DFT results

Task: estimate the PET-MAD-S 1.6+D3(BJ) (machine-learned potential) result for the (100) surface of NbVO5 (space group Pmn21, No. 31) (7.4 Å thin film).
Answer: E_surf 0.58 J/m^2

Q: What does PBE give for the (10-10) surface of Li3YBi2 (space group P-3m1, No. 164) (8.1 Å thin film)?
A: The E_surf is 0.77 J/m^2.

Q: What does PBEsol give for the (10-10) surface of hcp Cd (15.2 Å thin film)?
A: The E_surf is 0.52 J/m^2.
In experiments on Cd (phase not stated), the mean surface energy is 0.67 J/m² (573 K).

Task: estimate the PBEsol result for the (11-20) surface of rhombohedral Sb (space group R-3m) (6.5 Å film).
Answer: E_surf 0.51 J/m^2

Task: estimate the PW91 result for the (0001) surface of NaMo3Se3 (space group P63/m, No. 176) (8.9 Å thin film) (remark: doubtful: it includes the strain energy of another functional's geometry).
Answer: E_surf 1.02 J/m^2

Q: What does LDA give for the (11-20) surface of InAlO3 (space group R3m) (9.7 Å film) (remark: doubtful: it includes the strain energy of another functional's geometry)?
A: The E_surf is 1.59 J/m^2.

Task: estimate the MACE-MPA-0+D3(BJ) (machine-learned potential) result for the (110) surface of half-Heusler YPtBi (7.2 Å thin film).
Answer: E_surf 1.38 J/m^2

Q: What does PET-OMAD-S (machine-learned potential) give for the (110) surface of B2 TiRu (space group Pm-3m) (8.7 Å film)?
A: The E_surf is 2.62 J/m^2.

Task: estimate the PBE result for the (100) surface of VTiO4 (space group Cmmm, No. 65) (6.5 Å thin film).
Answer: E_surf 0.15 J/m^2

Q: What does r2SCAN give for the (010) surface of MgGeP2 (space group Pna21) (8.2 Å film)?
A: The E_surf is 0.69 J/m^2.

Q: What does LDA give for the (001) surface of Ca2CuO3 (space group Immm, No. 71) (18.1 Å thin film)?
A: The E_surf is 1.13 J/m^2.

Q: What does LDA give for the (001) surface of AgFeAs (space group P4/nmm, No. 129) (12.2 Å thin film) (remark: doubtful)?
A: The E_surf is 1.01 J/m^2.

Q: What does PBE give for the (001) surface of TiWO4 (space group P-421m, No. 113) (11.6 Å thin film)?
A: The E_surf is 1.31 J/m^2.

Task: estimate the SevenNet-0 (machine-learned potential) result for the (11-20) surface of GeSiCSn (space group R3m) (7.5 Å film).
Answer: E_surf 0.69 J/m^2

Q: What does PBEsol give for the (001) surface of β-FeB (space group Pnma) (5.9 Å film)?
A: The E_surf is 3.23 J/m^2.

Q: What does LDA (VWN) give for the (111) surface of Cu3Au-type TiZn3 (8.9 Å thin film) (remark: doubtful: it includes the strain energy of another functional's geometry)?
A: The E_surf is 1.74 J/m^2.